Calculated properties

r²SCAN on HSE06 geometries gives a palladium-on-titanium substitution (PdTi) in rutile titanium dioxide (charge +1, spin 1/2, about C1 symmetry, nucleus: Ti with 6 O at 1.89 to 2.04 Å, 4.57 Å from the atom with the most spin) (remark: not checked against measurements; a lower, rearranged state exists) a quadrupole coupling eQVzz/h of ⁴⁷Ti of -15.9 MHz. HSE06 hybrid DFT predicts that a magnesium-on-hafnium substitution paired with a titanium-on-hafnium substitution (MgHf–TiHf) in HfO2 (hafnium oxide) in Pca21 (charge -1, spin 1/2, about C1 symmetry, nucleus: Ti with 7 O at 1.78 to 2.52 Å, part of the defect, 3.53 Å from the atom with the most spin) (remark: not checked against measurements; this charge is never the stable one; the electron may be partly the host's own; the sign means little, as η is near 1) has a quadrupole coupling eQVzz/h of ⁴⁷Ti of -36.4 MHz and a field-gradient asymmetry η of 0.90. DD-PBE0 on HSE06 geometries gives an osmium-on-titanium substitution (OsTi) in tetragonal strontium titanate in I4/mcm (charge 0, spin 1, about C1 symmetry, nucleus: Ti with 6 O at 1.89 to 2.02 Å, 3.94 Å from the atom with the most spin) (remark: not checked against measurements; some of the distortion may be the host's own) a quadrupole coupling eQVzz/h of ⁴⁷Ti of 8.48 MHz. HSE06 hybrid DFT predicts that a lanthanum-on-zirconium substitution paired with a titanium-on-zirconium substitution (LaZr–TiZr) in monoclinic zirconia in P21/c (charge 0, spin 1/2, about C1 symmetry, nucleus: Ti with 6 O at 1.85 to 2.14 Å, part of the defect, 2.89 Å from the atom with the most spin) (remark: not checked against measurements; a lower, rearranged state exists) has a quadrupole coupling eQVzz/h of ⁴⁷Ti of -16.9 MHz and a field-gradient asymmetry η of 0.63. HSE06 hybrid DFT gives a scandium-on-magnesium substitution paired with a titanium-on-magnesium substitution (ScMg–TiMg) in MgO (magnesium oxide) (charge +1, spin 1, about C2v symmetry, nucleus: Ti with 6 O at 2.13 to 2.16 Å, part of the defect and with the most spin) (remark: not checked against measurements) a quadrupole coupling eQVzz/h of ⁴⁷Ti of -34.0 MHz and a field-gradient asymmetry η of 0.49.